{"formula": "NH₂NH adsorbed on NH-precovered Rh(111) with 7.9 NH per nm²", "case": "slab cell with a surface area of 1.01 nm²", "xc": "RPBE//rev-vdW-DF2", "remark": "the same calculation in rev-vdW-DF2 missed its lab check on clean surfaces", "formation energy with NH₃(g) and H₂(g) as reference states [eV]": 3.43, "change in adsorption energy relative to the clean surface (positive = weaker binding) [eV]": 1.92}
{"formula": "P at the (20-21)[1-210] symmetric tilt grain boundary in hcp Ru", "case": "one solute atom per 0.72 nm²", "xc": "DFT (r2SCAN)", "remark": "this method missed its lab check", "E_seg,min (from a bulk Ru substitutional site, negative if bound) [eV]": -1.37}
{"formula": "hcp Ru(0001) / 6 atomic planes of O-terminated rutile RuO2(100) / hcp Ru(0001) junction", "case": "listed bottom to top, 12:5:12 surface-cell match, strain ≤ 3%, close-packed rows parallel", "xc": "DFT (r2SCAN)", "remark": "an idealized interface; a layer is distorted or partly rebuilt", "interlayer gap between the RuO₂ and the upper Ru [angstrom]": 1.60, "nearest-neighbor O-Ru distance (shortest) across the upper RuO₂/Ru interface [angstrom]": 2.03, "shortest Ru-Ru distance (between the RuO2 and the upper Ru) [Å]": 2.52}
{"formula": "S adsorbed on clean Mo(100), coverage 2.5 nm⁻²", "case": "removal of one surface atom as Mo(g), 0.79 nm² slab cell", "xc": "r2SCAN+rVV10", "remark": "not checked against measurements; an upper bound; r2SCAN+rVV10's magnetism here may be an artefact", "energy required for removal at the least strongly held site found, any ligands being taken from the surface [eV]": 6.58}
{"formula": "the gas-phase dissociation SeI⁻ → Se⁻ + I", "xc": "ωB97M-V//ωB97X-D3(BJ)", "remark": "not checked against measurements", "energy of dissociation at 0 K [eV]": 2.32}
{"formula": "diamond cubic Si", "sg": "Fd-3m", "case": "interstitial H next to interstitial N, charge 0, atom: Si with 4 Si at 2.32 to 2.37 Å, 3.1 Å from the defect", "xc": "HSE06 ΔSCF on r2SCAN geometries", "remark": "such values missed their lab check; one k-point can split like atoms by about 0.3 eV; the frozen core may make Si's shifts 10 to 20% too large", "Si 2p core-level binding energy shift from the defect-free crystal [eV]": -0.22}
{"formula": "decomposition of chemisorbed or physisorbed CH₃N(CH₃)CH₂CHN(CH)CH₃ to surface-bound CH₃N(CH₃)CH₂CHN(C)CH₃ and H on Al/Co-terminated CoAl(110)", "xc": "rev-vdW-DF2", "remark": "this method missed its lab check", "forward barrier Ea,fwd, referenced to the adsorbed reactant [eV]": 0.43}
{"formula": "perovskite compound BaTiO₃", "case": "fully optimized at 0 GPa, space group R3m, pseudocubic axes chosen so that a ≤ b ≤ c", "xc": "DFT (LDA)", "remark": "this method missed its lab check", "lattice parameter a [angstrom]": 3.948, "b-axis length [angstrom]": 3.948, "lattice constant c [angstrom]": 3.948, "cell volume per formula unit [Å^3]": 61.54}